CrHfAsO6 (space group P-31c), (11-24) surface
functional: r2SCAN+U
E_surf: 1.4 J/m^2

(111) Ag₃Sn₃Ge₂P₆ surface (space group I4̄3m)
functional: r2SCAN+rVV10
remark: may be polar
E_surf: 0.9 J/m^2

Zr2N (space group P42/mnm), (201) surface
functional: DFT-PBEsol
E_surf: 2.4 J/m^2

(001) Ni₅AlTe₂ surface (space group I4/mmm)
functional: r2SCAN+rVV10
E_surf: 0.2 J/m^2

(011̄2) TiVO₃ surface (space group R3̄)
functional: r2SCAN+U
E_surf: 1.4 J/m^2

(041) Ta₅W₄B₂ surface (space group Cmmm)
functional: DFT-r2SCAN
E_surf: 3.8 J/m^2

Co4PtGa5 (space group R-3m), (11-23) surface
functional: DFT-r2SCAN
E_surf: 1.6 J/m^2

Ca2AlSbO6 (space group P21/c), (100) surface
functional: DFT-r2SCAN
E_surf: 1.6 J/m^2

(111) Sc₂Rh₆B surface (space group Fm3̄m)
functional: DFT-r2SCAN
E_surf: 2.2 J/m^2

(010) Hf₂TaPt₆ surface (space group Cmcm)
functional: DFT-r2SCAN
E_surf: 1.7 J/m^2

Li2Mg12ScAlO16 (space group Pmmm), (110) surface
functional: r2SCAN+rVV10
E_surf: 1.2 J/m^2

(101̄0) ε-TaN surface (space group P6̄2m)
functional: DFT-r2SCAN
E_surf: 3.3 J/m^2

Sr2TiGeO6 (space group Fm-3m), (311) surface, another cut
functional: DFT-r2SCAN
E_surf: 1.7 J/m^2

BeS2 (space group Pa-3), (210) surface
functional: DFT-r2SCAN
E_surf: 0.2 J/m^2

(122) CoAlSi surface (space group Aea2), spin-paired calculation
functional: DFT-r2SCAN
E_surf: 1.9 J/m^2

(031) SiC surface (space group Pnnm)
functional: DFT-r2SCAN
E_surf: 2.7 J/m^2
measured: SiC (phase not stated): mean surface energy = 2.8 J/m² (ceramic)

CsPdH3 (space group Immm), (001) surface
functional: r2SCAN+rVV10
E_surf: 0.2 J/m^2

(0001) BaCaAg₄ surface (space group P6/mmm)
functional: DFT-r2SCAN
E_surf: 0.7 J/m^2

(112) GaHf₂TaO₈ surface (space group I4̄2m)
functional: DFT-r2SCAN
E_surf: 1.3 J/m^2

(311) Mg₂MoO₄ surface (space group Fd3̄m)
functional: DFT-r2SCAN
remark: may be polar
E_surf: 1.4 J/m^2

(211) CdZnI₄ surface (space group I4₁cd)
functional: r2SCAN+rVV10
remark: perhaps lowered by a distortion
E_surf: 0.3 J/m^2

BiIn2S4 (space group P4/nnc), (111) surface
functional: r2SCAN+rVV10
E_surf: 0.5 J/m^2

(103) Zn₂SiSe₄ surface (space group I4̄)
functional: r2SCAN+rVV10
remark: may be polar
E_surf: 0.7 J/m^2

(122) Ni₃Pt₁₃ surface (space group Amm2)
functional: DFT-r2SCAN
E_surf: 1.9 J/m^2